r2SCAN run on Fe2Ga5Ge (space group No. 2) finished: calculated density = 6.53 g/cm³, signed distance to the hull of all other phases (positive above) = 202 meV/atom, cohesive energy of the solid = 3.32 eV atom⁻¹, N(EF) = 0.41 per eV per atom